Simulation summary

When H_i in Zn2SiO4-III is calculated with DD-RSH-CAM, the (+1/-1) CTL above the VBM is 6.15 eV and the (+1/-1) CTL below the CBM is 0.91 eV.
We ran HSE06 on the Zn_In–Va_In center in bixbyite In2O3 (space group Ia-3) (remark: the host may rearrange around Zn_In–v_In(0)) and found that its (0/-1) CTL above the VBM is 1.68 eV and its (0/-1) CTL below the CBM is 0.93 eV.